Computed values

- yttrium tantalum niobium oxide Y6TaNbO14 (C2/m): PBE average distance from Ta to its 6 nearest neighbors 1.993 angstrom, average distance from Nb to its 6 nearest neighbors 1.990 angstrom
- Ta3NbN4O4 (Cm): PBE average distance from Ta to its 6 nearest neighbors 2.075 angstrom, average distance from Nb to its 6 nearest neighbors 2.060 angstrom